Calculations on the (100) surface of V8Cr [I4/mmm] (17.7 Å film) with MACE-MPA-0 (machine-learned potential) yield a surface energy of 2.81 J/m^2.
With CHGNet 0.3.0+D3(BJ) (machine-learned potential), we obtain for the (010) surface of LiVF6 [C2/m] (10.8 Å film) a surface energy of 0.20 J/m^2.
Calculations on the (10-11) surface of Mg3Ga [R-3m] (10.4 Å film) with HSE06 (remark: doubtful: it includes the strain energy of another functional's geometry) yield a surface energy of 0.64 J/m^2.
With HSE06, we obtain for the (111) surface of Rh6Mn2B [Fm-3m, cubic] (d_slab = 13.4 Å) (remark: doubtful: it includes the strain energy of another functional's geometry) a surface energy of 1.86 J/m^2.
Calculations on the (001) surface of In2Nb5 [C2/m, monoclinic] (d_slab = 14.7 Å) with MACE-MPA-0 (machine-learned potential) yield a surface energy of 1.61 J/m^2.
With HSE06, we obtain for the (100) surface of Ga2Zr2Hf [P4/mbm, tetragonal] (d_slab = 10.8 Å) (remark: doubtful: it includes the strain energy of another functional's geometry) a surface energy of 2.20 J/m^2.
With PBEsol, we obtain for the (010) surface of ordered Zr0.5Ti1.5N [Amm2, orthorhombic] (d_slab = 6.9 Å) a surface energy of 2.35 J/m^2.
Calculations on the (11-20) surface of Al4CuNi2 [R-3m, rhombohedral] (d_slab = 6.1 Å) with rMS-RPBEl (remark: doubtful: it includes the strain energy of another functional's geometry) yield a surface energy of 1.55 J/m^2.
Calculations on the (10-10) surface of W6Ag [R-3] (6.9 Å film) with EAM (force field) yield a surface energy of 2.05 J/m^2.
With r²SCAN, we obtain for the (110) surface of TiMo2Al [F-43m] (6.6 Å film) a surface energy of 2.29 J/m^2.
Calculations on the (11-20) surface of ScCrAs2 [R-3m] (3.8 Å film) with PBEsol yield a surface energy of 1.27 J/m^2.
With PBEsol, we obtain for the (010) surface of CuAgBa2 [P2_1/m, monoclinic] (d_slab = 6.9 Å) a surface energy of 0.53 J/m^2.
Calculations on the (10-10) surface of Ga3Pd2RhSc3 [P-62m, hexagonal] (d_slab = 12.6 Å) with PBEsol yield a surface energy of 1.78 J/m^2.
Calculations on the (001) surface of AgCeSi2 [Cmcm, orthorhombic] (d_slab = 4.1 Å) with PET-OMat-S (machine-learned potential) yield a surface energy of 0.97 J/m^2.
Calculations on the (100) surface of CrRaS2 [P4/nmm, tetragonal] (d_slab = 9.2 Å) with PBEsol yield a surface energy of 0.67 J/m^2.
Calculations on the (100) surface of SrAu2P [I-4m2] (8.7 Å film) with rVV10 (remark: doubtful: it includes the strain energy of another functional's geometry) yield a surface energy of 0.89 J/m^2.
Calculations on the (010) surface of Al5Rh6Hf [Cmmm, orthorhombic] (d_slab = 6.3 Å) with r²SCAN yield a surface energy of 2.03 J/m^2.
Calculations on the (100) surface of InIr2Nb2 [P4/mbm, tetragonal] (d_slab = 11.5 Å) with r2SCAN+D3(BJ)+SOC (remark: doubtful: it includes the strain energy of another functional's geometry) yield a surface energy of 2.78 J/m^2.
With HSE06, we obtain for the (11-20) surface of HgCd2SSe2 [P3m1, trigonal] (d_slab = 10.6 Å) a surface energy of 0.27 J/m^2.
With WC, we obtain for the (110) surface of La2MgO4 [Cmce, orthorhombic] (d_slab = 12.5 Å) (remark: doubtful: it includes the strain energy of another functional's geometry) a surface energy of 1.43 J/m^2.
With LDA, we obtain for the (10-10) surface of AuLiH2 [R-3m, rhombohedral] (d_slab = 9.1 Å) (remark: doubtful: it includes the strain energy of another functional's geometry) a surface energy of 0.68 J/m^2.
With PBEsol, we obtain for the (110) surface of AlFe5Ti4 [P4/mmm, tetragonal] (d_slab = 6.2 Å) a surface energy of 2.84 J/m^2.
Calculations on the (110) surface of FeLuNO [P4/mmm, tetragonal] (d_slab = 9.2 Å) with vdW-DF (remark: doubtful: it includes the strain energy of another functional's geometry) yield a surface energy of 0.79 J/m^2.
With HSE06, we obtain for the (010) surface of Zr3C2O [C2/m] (14.7 Å film) (remark: doubtful: it includes the strain energy of another functional's geometry) a surface energy of 2.36 J/m^2.